compound & symmetry & case & functional & remark & result & observed \\
\hline
ordered WSi$_{1.5}$Ge$_{0.5}$ & Amm2 & (001) plane strained biaxially by +1.6% & DFT-r2SCAN & - & volume 14.2 Å³/atom & - \\
rutile germanium dioxide & - & - & PBE+D3 & doubtful: it includes the strain energy of another functional's geometry & energy relative to the P3221 structure -46.85 meV/atom & - \\
YScN$_{2}$ & P3m1 & [0001] axis strained uniaxially by +2% & PET-MAD-S 1.6 (machine-learned potential) & - & volume 13.2 Å³/atom & - \\
Ti$_{3}$CN$_{2}$ & Immm & - & DFT-PBE & - & density of states within about 0.2 eV of the Fermi level 0.370 states/eV per atom & - \\
Cu$_{2}$CdSnO$_{4}$ & C2/m & +1.5% biaxial strain parallel to (001), zero out-of-plane strain & MACE-MPA-0 (machine-learned potential) & - & energy relative to the unstrained cell 5.353 meV/atom; mean in-plane stress, positive in tension 3.765 GPa & - \\
cubic vanadium nitride & - & - & SCAN & - & density of states within about 0.2 eV of the Fermi level 0.821 states/eV per atom & - \\
NbWSe3S & - & sheet, +0.8% biaxial strain in its plane & CHGNet 0.3.0 (machine-learned potential) & - & energy relative to the unstrained cell 1.444 meV/atom; mean in-plane stress, positive in tension 0.838 N/m & - \\
ordered HgTe$_{0.5}$S$_{0.5}$ & P$\bar{4}$m2 & in the Cd$_{2}$TeS lattice & PET-OMAD-S (machine-learned potential) & without LO-TO splitting & highest zone-center phonon frequency 216 cm-1 & - \\
Cu2CdGeTe4 & I-4 & +1.5% biaxial strain in the (110) plane & DFT-PBE & - & lattice constant c 12.59 Å; density 5.658 g/cm³; mean distance to the nearest neighbour 2.647 Å; shortest distance from Ge to its first shell of neighbours 2.706 Å; longest distance from Ge to its first shell of neighbours 2.723 Å; strain normal to the (110) plane -1.209 % & unstrained Cu2CdGeTe4 (tetragonal, I-42m): density = 6.05 g/cm³ \\
ThAu$_{2}$ & P6/mmm & - & DFT-PBEsol & - & density of states within about 0.2 eV of the Fermi level 0.581 states/eV per atom; mean Fermi velocity 5.090 10⁵ m/s & - \\
ordered Na$_{1.5}$Li$_{0.5}$ZnS$_{2}$ & Imm2 & [100] axis strained uniaxially by +0.8% & DFT-PBEsol & - & volume 19.5 Å³/atom & - \\
AgGaSSe & - & free-standing 2D crystal & DFT-HSE06 & doubtful: this k-mesh is coarse for a metal & work function 5.70 eV & - \\
In$_{2}$AlAs$_{3}$ & I$\bar{4}$m2 & [110] axis strained uniaxially by -2% & DFT-r2SCAN & - & lattice constant a 4.186 Å; lattice constant c 18.02 Å; density 5.067 g/cm³; mean distance to the nearest neighbour 2.551 Å; shortest distance from Al to its first shell of neighbours 2.483 Å; longest distance from Al to its first shell of neighbours 2.483 Å & - \\
Y$_{2}$Ge$_{2}$Te$_{5}$ & P3m1 & P3m1 ordered phase, 43% dissimilar pairs & rVV10 & - & energy relative to the P-3m1 order with 29% unlike pairs 17.70 meV/atom & - \\
ScAuGe & P6$_{3}$mc & +3% biaxial strain parallel to (11$\bar{2}$0), zero out-of-plane strain & DFT-PBEsol & - & energy relative to the unstrained cell 22.62 meV/atom; mean in-plane stress, positive in tension 6.219 GPa & - \\
La$_{2}$S$_{2}$Te & I4/mmm & under 2 GPa & DFT-PBEsol & doubtful & mean electron effective mass 0.39 m_e & - \\
Ag2Cu3NiSn2 & Pm & +3% biaxial strain in the (100) plane & DFT-PBE & - & volume 16.2 Å³/atom & - \\
tetragonal La4310 & - & - & DFT-PBEsol & doubtful & net magnetic moment 0.03 μB/atom & - \\
BAl$_{2}$P$_{2}$As & Imm2 & - & DFT-PBEsol & - & lowest optical phonon at the zone centre (negative if imaginary) 133.5 cm⁻¹; mean electronic relative permittivity 9.976; long-wavelength refractive index (mean over directions) 3.158 & - \\
CdI2-type magnesium iodide & P$\bar{3}$m1 & - & PBE+rVV10L & - & shear modulus (Hill average) 8.30 GPa; Young's modulus (Hill average) 20.89 GPa; elastic constant C11 44.67 GPa; elastic constant C12 12.72 GPa; elastic constant C13 4.63 GPa & - \\
ordered RuGe$_{0.25}$Si$_{0.75}$ & P2$_{1}$ & - & DFT-PBE & - & mean distance from the Ru site to its 13 nearest neighbours 2.733 Å & - \\
Pb$_{2}$NbTiO$_{6}$ & P4/mmm & - & SevenNet-0 (machine-learned potential) & - & formation energy -2.15 eV/atom & - \\
InAuH$_{2}$O$_{4}$ & Pm & - & DFT-PBE & - & density 7.474 g/cm³; mean distance to the nearest neighbour 1.432 Å; lattice constant a 4.559 Å; lattice constant b 3.539 Å; lattice constant c 5.206 Å; β of the conventional cell 92.28 ° & - \\
FeRu & P4/nmm & - & DFT-PBEsol & - & net magnetic moment 1.05 μB/atom & - \\